{"formula": "rutile TiO2", "sg": "P4_2/mnm", "case": "+1.5% biaxial strain parallel to (001)", "xc": "MACE-MPA-0+D3(BJ) (machine-learned potential)", "energy relative to the unstrained structure [meV atom⁻¹]": 4.970, "mean in-plane stress (negative in compression) [GPa]": 4.967}
{"formula": "Hf4Co7Ge6", "sg": "Im-3m", "case": "+1.2% biaxial strain in the (110) plane", "xc": "PET-OMat-S (machine-learned potential)", "energy relative to the unstrained structure [meV atom⁻¹]": 4.363, "mean in-plane stress (negative in compression) [GPa]": 4.020}
{"formula": "S2 Sn1", "case": "freestanding sheet, uniaxially strained by +1% along a shortest lattice vector", "xc": "DFT (PBEsol)", "energy relative to the unstrained structure [meV atom⁻¹]": 0.685, "uniaxial stress as force per unit width (positive for tension) [N/m]": 0.681}
{"formula": "ordered Zr0.25Ti0.75O2", "sg": "Cm", "case": "(100)-plane biaxial strain: -3%, cell clamped out of plane", "xc": "GFN1-xTB (tight binding)", "energy relative to the unstrained structure [meV atom⁻¹]": 20.71, "mean in-plane stress (negative in compression) [GPa]": -10.43}